* PtCdAg2 in #187: PBEsol bulk elastic modulus 137 GPa
* Mg3IrNi2In3 in P-62m: MACE-MPA-0 (machine-learned potential) bulk elastic modulus 76 GPa